Pt2MnAl (space group P4/mmm)
functional: r²SCAN
R at λ = 450 nm: 45 %
R at λ = 550 nm: 44 %
R at λ = 633 nm: 55 %
R at λ = 650 nm: 56 %

tetragonal Au-Ga compound AuGa (space group #140)
functional: r²SCAN
R at λ = 450 nm: 62 %
R at λ = 550 nm: 59 %
R at λ = 633 nm: 52 %
R at λ = 650 nm: 51 %

NbAs (space group P-6m2)
functional: r²SCAN
R at λ = 450 nm: 44 %
R at λ = 550 nm: 49 %
R at λ = 633 nm: 52 %
R at λ = 650 nm: 52 %

TiPt2Ga2 (space group Pmmn)
functional: r²SCAN
R at λ = 450 nm: 50 %
R at λ = 550 nm: 55 %
R at λ = 633 nm: 50 %
R at λ = 650 nm: 51 %